## CrMn4Ga (C2/m)
r2SCAN results
quadrupole coupling size (Ga): 12.8 MHz
highest NQR line (Ga): 6.48 MHz

## Ba2Sr3InAl5 (P-6m2)
r2SCAN results
quadrupole coupling size (In): 87.2 MHz
highest NQR line (In): 14.5 MHz

## Sc4Co2NiGa (R-3m)
r2SCAN results
quadrupole coupling size (Ni): 2.43 MHz
highest NQR line (Ni): 1.22 MHz
field gradient Vzz (Ga): -0.83 ×10²¹ V/m²
field gradient's asymmetry (Ga): 0.00
quadrupole coupling size (Ga): 3.44 MHz
highest NQR line (Ga): 1.72 MHz

## MgAg6In (P4/mmm)
r2SCAN results
quadrupole coupling size (In): 47.8 MHz
highest NQR line (In): 7.97 MHz

## Sc2GeP (R-3m)
r2SCAN results
quadrupole coupling size (Ge): 76.2 MHz
highest NQR line (Ge): 12.7 MHz
field gradient Vzz (P): -0.13 ×10²¹ V/m²
field gradient's asymmetry (P): 0.00

## NaBiZnCl6 (P-31c)
r2SCAN+rVV10 results
quadrupole coupling size (Bi): 50.5 MHz
highest NQR line (Bi): 8.42 MHz
field gradient Vzz (Zn): -0.15 ×10²¹ V/m²
field gradient's asymmetry (Zn): 0.00
quadrupole coupling size (Zn): 0.442 MHz
highest NQR line (Zn): 0.132 MHz

## Sc4MgRuGa2 (R-3m)
r2SCAN results
quadrupole coupling size (Ru): 70.9 MHz
highest NQR line (Ru): 21.3 MHz
field gradient Vzz (Ga): 2.17 ×10²¹ V/m²
field gradient's asymmetry (Ga): 0.00
quadrupole coupling size (Ga): 8.97 MHz
highest NQR line (Ga): 4.49 MHz

## SrCuGaAl (R3m)
r2SCAN results
quadrupole coupling size (Cu): 11.1 MHz
highest NQR line (Cu): 5.56 MHz
field gradient Vzz (Ga): 2.13 ×10²¹ V/m²
field gradient's asymmetry (Ga): 0.00
quadrupole coupling size (Ga): 8.82 MHz
highest NQR line (Ga): 4.41 MHz

## RbCrP2O7 (P21/c)
r2SCAN+U results
quadrupole coupling size (Cr): 1.44 MHz
highest NQR line (Cr): 0.757 MHz

## MoS2 (P-6m2)
r2SCAN+rVV10 results
quadrupole coupling size (S): 9.52 MHz
highest NQR line (S): 4.76 MHz

## NbPdB (Cmcm)
r2SCAN results
quadrupole coupling size (Pd): 29.8 MHz
highest NQR line (Pd): 8.24 MHz
field gradient Vzz (B): -0.13 ×10²¹ V/m²
field gradient's asymmetry (B): 0.91
quadrupole coupling size (B): 0.130 MHz
highest NQR line (B): 0.074 MHz

## Ru2ZnP (Cmcm)
r2SCAN results
quadrupole coupling size (Zn): 3.08 MHz
highest NQR line (Zn): 0.891 MHz
field gradient Vzz (P): -2.79 ×10²¹ V/m²
field gradient's asymmetry (P): 0.03

## ScHfTa2C4 (P2/m)
r2SCAN results
quadrupole coupling size (Hf): 217 MHz
highest NQR line (Hf): 46.4 MHz

## BaIr4B4 (P42/n)
r2SCAN results
quadrupole coupling size (B): 1.32 MHz
highest NQR line (B): 0.725 MHz

## Sr2MnPt7P3 (I-4m2)
r2SCAN results
quadrupole coupling size (Mn): 0.466 MHz
highest NQR line (Mn): 0.140 MHz

## SmCuO2 (R-3m)
r2SCAN results
quadrupole coupling size (O): 2.98 MHz
highest NQR line (O): 0.895 MHz